Q: What does DFT (PBEsol) give for TiAlRu in Pmma ((2,2) superlattice)?
A: The enthalpy of formation is -0.46 eV/atom.

Q: What does DFT-LDA give for TaCoNiAl in F4̄3m ((1,1) superlattice)?
A: The K_0 is 232 GPa.